Q: What does PET-OMat-S (machine-learned potential) give for Zr$_{2}$MoPd intermetallic (space group Fm$\bar{3}$m)?
A: The G$_{Hill}$ is 55.74 GPa, the Hill Young's modulus E$_{H}$ is 148.5 GPa, the elastic stiffness constant C$_{11}$ is 224.6 GPa, the elastic stiffness constant C$_{12}$ is 108.9 GPa, the elastic stiffness constant C$_{44}$ is 54.36 GPa and the Voigt-Reuss-Hill Poisson ratio ν$_{VRH}$ is 0.332.

Q: What does DFT (LDA) give for BaPbBO$_{3}$Br (space group P3)?
A: The G$_{Hill}$ is 10.83 GPa, the Hill Young's modulus E$_{H}$ is 28.99 GPa, the highest Gamma-point phonon wavenumber of the calculated cell is 1236 cm^-1, the Voigt-Reuss-Hill Poisson ratio ν$_{VRH}$ is 0.339, the longitudinal wave velocity of the polycrystalline aggregate is 2.857 km/s and the transverse acoustic velocity v$_{T}$ in polycrystalline form is 1.411 km/s.